{"compound": "CdZn3GeO6", "space_group": "R3m", "method": "r²SCAN", "density ρ [g cm⁻³]": 6.096, "mean distance to the closest neighbouring atom [Å]": 1.970, "unit-cell parameter a [Å]": 3.258, "c lattice constant [Å]": 42.43, "mean Ge-site bond distance (CN = 7) [Å]": 2.051}
{"compound": "TaPd2Pt", "space_group": "P4/mmm", "method": "MS-B86bl", "formation energy [eV atom⁻¹]": -0.5}
{"compound": "Sc2PdAl3", "space_group": "R-3m", "method": "GGA-PBEsol", "formation energy [eV atom⁻¹]": -0.7}
{"compound": "inverse Heusler Mn2RuSn", "space_group": "F-43m", "system": "-0.5% biaxial strain in the (111) plane", "method": "GGA-PBEsol", "remark": "doubtful", "mean atomic volume [Å³/atom]": 14}
{"compound": "Cu2ZnGeTe4", "space_group": "I-4", "system": "+2% uniaxial strain along [100], other dimensions held", "method": "r²SCAN", "remark": "without LO-TO splitting", "maximum zone-center phonon frequency (no LO-TO splitting) [cm^-1]": 208}
{"compound": "Sr2Cu2CdO2S2", "space_group": "I4/mmm", "system": "on the lattice of Sr2Cu2ZnO2S2", "method": "GGA-PBEsol", "density of states within about 0.2 eV of the Fermi energy [states/eV per atom]": 0.064}
{"compound": "Hf2NiAl3", "space_group": "R-3m", "method": "OFR2", "formation energy [eV atom⁻¹]": -0.6}
{"compound": "RbK4AuP2", "space_group": "R-3m", "method": "WC", "calculated direct band gap [eV]": 1.304}
{"compound": "Rb4RhO4", "space_group": "C2/m", "method": "r²SCAN", "mean Rh-site bond distance (CN = 4) [Å]": 1.914}
{"compound": "KHClI", "space_group": "Pm", "system": "at 4 GPa", "method": "HSE06", "calculated direct band gap [eV]": 4.855}
{"compound": "A15 V3Ge", "space_group": "Pm-3n", "system": "-1.5% uniaxial strain along [001]", "method": "GGA-PBEsol", "min. optical phonon freq. at Γ (imag. as negative) [cm^-1]": 121.9}
{"compound": "In5Ga2P7", "space_group": "R3m", "method": "PET-OMAD-S (machine-learned potential)", "elastic constant C44 [GPa]": 29.33, "Poisson's ratio from the Hill-averaged bulk and shear moduli": 0.291, "Vickers hardness (empirical model) [GPa]": 5.012, "longitudinal acoustic velocity (polycrystalline average) [km s⁻¹]": 4.934, "transverse sound velocity v_t of the polycrystalline aggregate [km s⁻¹]": 2.681, "θ_D from elastic constants [K]": 309.1}